## Zr5TaGe4 in P4/m, +2% biaxial strain in the (001) plane
PBEsol results
ΔE vs. the undeformed cell: 10.59 meV per atom
average in-plane stress (tensile positive): 4.817 GPa